Calculated properties

LDA run on LaLuO3 crystallized in a perovskite lattice, (111) layer, -2% equibiaxial strain, P21/c monodomain, pc axes a ≤ b ≤ c, constant-strain conditions at 0 K (remark: not checked against measurements) finished: large-signal out-of-plane permittivity over ±1 MV/cm = 28.4, out-of-plane ΔP at 1 MV/cm = 2.43 μC cm⁻², volumetric energy storage density (ESD) at 1 MV/cm applied across the film thickness = 1.23 J/cm³
HSE06 on r2SCAN geometries run on amorphous oxide with a metal composition of In:Ga:Zn = 1:4:1, O atom (bonded to 1 In and 2 Ga; 3.75 Å from the defect) at interstitial H (charge -1; as H on metal; nearest metals Zn at 1.7 Å, Zn at 1.7 Å, Ga at 2.6 Å, Ga at 3.1 Å and In at 3.3 Å) (remark: such values missed their lab check; a learned potential made the glass; usually not the lowest form at this charge) finished: ¹⁷O C_Q = 5.48 MHz